Computed values

[DD-PBE0 on HSE06 geometries] monoclinic zirconium oxide (#14), aluminum-on-zirconium substitution adjacent to a chlorine-on-oxygen substitution, charge -1, spin 1/2, on the O site with 3 Zr at a mean 2.09 Å, about C1 symmetry, nucleus: Zr with 7 O at 2.05 to 2.31 Å, 5.65 Å from the atom with the most spin (remark: not checked against measurements): C_Q(⁹¹Zr) = -25.9 MHz